Calculated properties

[PBE0] PbHg3ZnTe5 [R3m]: theoretical smallest direct gap = 1.352 eV
[hybrid DFT (HSE06)] CsBiSTe [R3m]: bulk modulus = 31 GPa
[MACE-MPA-0 (machine-learned potential)] ordered AlAs0.4Sb0.6 [R-3m]: lowest optical phonon at the zone centre (negative if imaginary) = 47.06 cm⁻¹
[hybrid DFT (HSE06)] LaCuGa6 [P4/mmm], using the LaAgGa6 cell parameters: theoretical band gap = 0.0 eV
[DFT (PBEsol)] ZrVSi [P4/nmm]: resistivity at 300 K = 20 μΩ cm
[PET-MAD-S 1.6 (machine-learned potential)] V5Pt [C2/m]: volume = 13 Å³/atom
[PET-MAD-S 1.6 (machine-learned potential)] Ba2Cd2Au4ZnCu [C222]: volume = 24 Å³/atom
[HSE06+D3(BJ)] CN2OS2 [P212121], at a pressure of 2 GPa: lowest optical phonon at the zone centre (negative if imaginary) = 56.28 cm⁻¹